Simulation summary

Calculations on InAlMgO₄ [No. 160] with SevenNet-l3i5 (machine-learned potential) (remark: without LO-TO splitting) yield a highest Γ-point phonon frequency of 671 1/cm. Calculations on Ta₂MoCo₉ [No. 166] (uniaxial [0001] strain of +0.8%) with PBEsol yield a mean density of states in a window of roughly ±0.4 eV centred on EF of 0.992 states/eV per atom, an E_strained − E_unstrained of 0.979 meV/atom and a σ (uniaxial, tension positive) of 3.572 GPa. Calculations on LaLuAl2O6 [P-3m1] with PBEsol yield a calculated E_gap of 3.20 eV. Calculations on HfRuV₂S₈ [No. 10] with MACE-MPA-0 (machine-learned potential) yield a bulk modulus B of 77 GPa. With PBE, we obtain for PrFe₂Se₄ [No. 66] a formation energy per atom of -1.03 eV/atom. With GFN1-xTB (tight binding), we obtain for Si₇C₃Ge₄ [No. 44] (at a pressure of 5 GPa) a mean density of states in a window of roughly ±0.4 eV centred on EF of 0.072 states/eV per atom. Calculations on Fe₃GaO₆ [No. 146] (-0.5% equibiaxial strain in (0001)) with LDA yield a highest spin magnetic moment among all atomic sites of 3.615 Bohr magnetons. Calculations on HfZr₂Ti₃N₆ [No. 8] with PBEsol yield a V/N of 10.5 Å^3/atom. Calculations on NiCu [No. 65] with PBE yield a volumetric mass density of 8.891 g/cc, a mean NN distance of 2.461 Å, a unit cell dimension a of 2.622 Å, a cell parameter along the b axis of 4.166 Å, a lattice constant c of 4.181 Å and a shortest interatomic distance involving Ni of 2.461 Å. With HSE06, we obtain for a 2D slab of MnBi₂Te₄ (strained -0.8% along both in-plane axes) an electron affinity (EA) of 3.73 eV. Calculations on NaGaSe2 [I-42d] with PBEsol+D3 yield a directional harmonic mean hole mass ⟨1/mh*⟩⁻¹ of 0.448 m₀. Calculations on Hf₆CoNi₃Si₆ [No. 8] (+1.5% equibiaxial strain in (001)) with PBEsol yield a maximum distance from Si to its first-shell neighbors of 2.979 Å and a (001) out-of-plane strain of -0.964 %.